crystal, symmetry, case, theory, formation energy E_f [eV]
tetragonal Mg5HfAg4, P4/mmm, "neutral magnesium-site vacancy (V_Mg) (site 2 of 3), 40-atom simulation cell, with respect to the elemental phases", GGA-PBEsol, 1.63